r2SCAN on HSE06 geometries run on monoclinic ZrO2, Pd substitutional on Zr (Pd_Zr), charge +2, spin 1, about C1 symmetry, nucleus: O with 3 Zr at 2.03 to 2.22 Å, 2.72 Å from the atom with the most spin (remark: a lower, rearranged state exists; in a test radical the isotropic part was over 25% off the all-electron value) finished: ¹⁷O A_iso = -7.29 MHz, electron–nuclear dipolar coupling constant T for ¹⁷O (A∥ = A_iso + 2T) = -6.35 MHz
DD-PBE0 on HSE06 geometries run on cubic Y2O3 in Ia-3, Hf on Y's site next to N on O's site, charge +1, spin 1/2, on the Y site with 6 O at a mean 2.28 Å, about C1 symmetry, nucleus: O with 4 Y at 2.24 to 2.32 Å, 3.04 Å from the atom with the most spin finished: ¹⁷O A_iso = -2.22 MHz, electron–nuclear dipolar coupling constant T for ¹⁷O (A∥ = A_iso + 2T) = -2.10 MHz, ¹⁷O nuclear quadrupole coupling e²Qq/h = -0.70 MHz, integrated spin magnetization in the atom's Voronoi volume = 0.011 electrons
PBEsol on HSE06 geometries run on alpha-quartz SiO2, complex formed by a Na interstitial defect and an Al substitutional on Si (Na_i–Al_Si), charge -1, spin 1/2, about C1 symmetry, nucleus: O with 2 Si at 1.59 to 1.78 Å and 1 Na at 2.39 Å, 1.78 Å from the atom with the most spin (remark: this charge is never the stable one) finished: ¹⁷O A_iso = -123 MHz, electron–nuclear dipolar coupling constant T for ¹⁷O (A∥ = A_iso + 2T) = -15.7 MHz, ¹⁷O nuclear quadrupole coupling e²Qq/h = -3.71 MHz, integrated spin magnetization in the atom's Voronoi volume = 0.125 electrons
r2SCAN on HSE06 geometries run on tetragonal GeO2, W substitutional on Ge (W_Ge), charge +1, spin 1/2, about D2h symmetry, nucleus: O with 3 Ge at 1.87 to 1.92 Å, 3.46 Å from the atom with the most spin, mean of 4 alike (remark: in a test radical the isotropic part was over 25% off the all-electron value) finished: ¹⁷O A_iso = -7.20 MHz, electron–nuclear dipolar coupling constant T for ¹⁷O (A∥ = A_iso + 2T) = -1.10 MHz
PBEsol on HSE06 geometries run on bixbyite In2O3 in Ia-3, N on O's site next to Zn on In's site, charge -1, spin 1/2, on the In site with 6 O at a mean 2.19 Å, about C1 symmetry, nucleus: O with 4 In at 2.17 to 2.20 Å, 2.8 Å from the atom with the most spin finished: ¹⁷O A_iso = -8.84 MHz, electron–nuclear dipolar coupling constant T for ¹⁷O (A∥ = A_iso + 2T) = -6.95 MHz, ¹⁷O nuclear quadrupole coupling e²Qq/h = 0.72 MHz, integrated spin magnetization in the atom's Voronoi volume = 0.041 electrons
PBEsol on HSE06 geometries run on beta-Ga2O3 in C2/m, monoclinic, complex formed by a Li substitutional on Ga and a Fe substitutional on Ga (Li_Ga–Fe_Ga), charge -1, spin 2, on the Ga site with 4 O at a mean 1.84 Å and the Ga site with 6 O at a mean 2.00 Å, about C1 symmetry, nucleus: O with 3 Ga at 1.88 to 2.09 Å and 1 Fe at 2.01 Å, 2.01 Å from the atom with the most spin finished: ¹⁷O A_iso = -9.45 MHz, electron–nuclear dipolar coupling constant T for ¹⁷O (A∥ = A_iso + 2T) = -2.15 MHz, ¹⁷O nuclear quadrupole coupling e²Qq/h = -2.11 MHz, integrated spin magnetization in the atom's Voronoi volume = 0.057 electrons
DD-PBE0 on HSE06 geometries run on alpha-Al2O3, complex formed by a Ge substitutional on Al and a Cl substitutional on O (Ge_Al–Cl_O), charge -1, spin 1/2, about C1 symmetry, nucleus: O with 4 Al at 1.87 to 1.99 Å, 2.78 Å from the atom with the most spin, mean of 2 alike finished: ¹⁷O A_iso = -57.9 MHz, electron–nuclear dipolar coupling constant T for ¹⁷O (A∥ = A_iso + 2T) = -6.10 MHz, ¹⁷O nuclear quadrupole coupling e²Qq/h = 2.49 MHz, integrated spin magnetization in the atom's Voronoi volume = 0.052 electrons
HSE run on zircon-type HfSiO4, Fe substitutional on Hf (Fe_Hf), charge 0, spin 3, about C1 symmetry, nucleus: O with 1 Si at 1.62 Å, 1 Hf at 2.10 Å and 1 Fe at 2.12 Å, 2.12 Å from the atom with the most spin, mean of 2 alike (remark: the ground state is unsure) finished: ¹⁷O A_iso = -8.16 MHz, electron–nuclear dipolar coupling constant T for ¹⁷O (A∥ = A_iso + 2T) = -2.99 MHz, ¹⁷O nuclear quadrupole coupling e²Qq/h = 2.94 MHz, EFG asymmetry parameter η = 0.73, integrated spin magnetization in the atom's Voronoi volume = 0.098 electrons, local s-channel spin population (PAW-sphere projection) = 0.006 electrons
PBEsol on HSE06 geometries run on rutile TiO2 in P42/mnm, Mn on Ti's site, charge +1, spin 2, about C1 symmetry, nucleus: O with 1 Mn at 1.89 Å and 2 Ti at 1.92 to 2.05 Å, 1.89 Å from the atom with the most spin, mean of 4 alike (remark: a lower, rearranged state exists) finished: ¹⁷O A_iso = -0.26 MHz, electron–nuclear dipolar coupling constant T for ¹⁷O (A∥ = A_iso + 2T) = 2.82 MHz, ¹⁷O nuclear quadrupole coupling e²Qq/h = -2.94 MHz, integrated spin magnetization in the atom's Voronoi volume = 0.086 electrons
r2SCAN on HSE06 geometries run on ordered Hf0.5Zr0.5O2 in Pc, monoclinic, Au substitutional on Hf (Au_Hf), polar orthorhombic phase, Hf and Zr in alternate (001) planes, charge -2, spin 1/2, about C1 symmetry, nucleus: O with 2 Zr at 2.13 to 2.19 Å, 1 Hf at 2.20 Å and 1 Au at 2.22 Å, 2.22 Å from the atom with the most spin (remark: in a test radical the isotropic part was over 25% off the all-electron value) finished: ¹⁷O A_iso = -65.3 MHz, electron–nuclear dipolar coupling constant T for ¹⁷O (A∥ = A_iso + 2T) = -15.0 MHz
PBEsol on HSE06 geometries run on tetragonal SrTiO3 in I4/mcm, tetragonal, Mo substitutional on Ti (Mo_Ti), charge +1, spin 1/2, about C1 symmetry, nucleus: O with 1 Ti at 1.93 Å, 1 Mo at 2.00 Å and 2 Sr at 2.70 to 2.76 Å, 2.0 Å from the atom with the most spin (remark: some of the distortion may be the host's own) finished: ¹⁷O A_iso = 2.37 MHz, electron–nuclear dipolar coupling constant T for ¹⁷O (A∥ = A_iso + 2T) = -3.82 MHz, ¹⁷O nuclear quadrupole coupling e²Qq/h = -1.31 MHz, integrated spin magnetization in the atom's Voronoi volume = 0.035 electrons
PBEsol on HSE06 geometries run on InGaZnO4 in P2/m, monoclinic, complex formed by a Ga-site vacancy and a W substitutional on In (V_Ga–W_In), Ga and Zn ordered in rows, charge -1, spin 1/2, on the In site with 6 O at a mean 2.19 Å, about C1 symmetry, nucleus: O with 1 W at 2.00 Å, 1 Ga at 2.09 Å and 2 In at 2.27 to 2.31 Å, 2.0 Å from the atom with the most spin (remark: sensitive to the k-mesh) finished: ¹⁷O A_iso = -2.65 MHz, electron–nuclear dipolar coupling constant T for ¹⁷O (A∥ = A_iso + 2T) = -4.63 MHz, integrated spin magnetization in the atom's Voronoi volume = 0.044 electrons
r2SCAN on HSE06 geometries run on monoclinic HfO2 in P21/c, Al on Hf's site next to La on Hf's site, charge -1, spin 1/2, about C1 symmetry, nucleus: O with 3 Hf at 2.05 to 2.12 Å, 4.76 Å from the atom with the most spin (remark: this charge is never the stable one; in a test radical the isotropic part was over 25% off the all-electron value) finished: ¹⁷O A_iso = -6.19 MHz, electron–nuclear dipolar coupling constant T for ¹⁷O (A∥ = A_iso + 2T) = -3.99 MHz
HSE run on wurtzite ZnO in P63mc, hexagonal, Pd substitutional on Zn (Pd_Zn), charge +1, spin 3/2, about C3v symmetry, nucleus: O with 3 Zn at 2.01 Å and 1 Pd at 2.06 Å, 2.06 Å from the atom with the most spin finished: ¹⁷O A_iso = -24.3 MHz, electron–nuclear dipolar coupling constant T for ¹⁷O (A∥ = A_iso + 2T) = -11.6 MHz, ¹⁷O nuclear quadrupole coupling e²Qq/h = -3.62 MHz, EFG asymmetry parameter η = 0.00, integrated spin magnetization in the atom's Voronoi volume = 0.282 electrons, local s-channel spin population (PAW-sphere projection) = 0.010 electrons
HSE run on rutile SnO2, Cr substitutional on Sn (Cr_Sn), charge 0, spin 1, about D2h symmetry, nucleus: O with 1 Cr at 1.96 Å and 2 Sn at 2.08 Å, 1.96 Å from the atom with the most spin, mean of 4 alike finished: ¹⁷O A_iso = 2.52 MHz, electron–nuclear dipolar coupling constant T for ¹⁷O (A∥ = A_iso + 2T) = 1.83 MHz, ¹⁷O nuclear quadrupole coupling e²Qq/h = 5.99 MHz, EFG asymmetry parameter η = 0.15, integrated spin magnetization in the atom's Voronoi volume = 0.000 electrons, local s-channel spin population (PAW-sphere projection) = -0.001 electrons